{"compound": "monoclinic InSe", "system": "nanosheet, 1-layer-thick film", "method": "PBE+D3", "remark": "doubtful: it includes the strain energy of another functional's geometry", "heat of formation [eV/atom]": -0.38}
{"compound": "rhombohedral Al4CuIr", "space_group": "#166", "method": "PET-OMAD-S (machine-learned potential)", "heat of formation [eV/atom]": -0.40}
{"compound": "monoclinic Hf4S10Zr", "space_group": "#12", "system": "nanosheet, 1-layer-thick film", "method": "DFT (LDA)", "remark": "doubtful: it includes the strain energy of another functional's geometry", "heat of formation [eV/atom]": -1.74}
{"compound": "rhombohedral Sb2Se2SnTe2", "space_group": "#160", "method": "SCAN", "remark": "doubtful: it includes the strain energy of another functional's geometry", "heat of formation [eV/atom]": -0.21}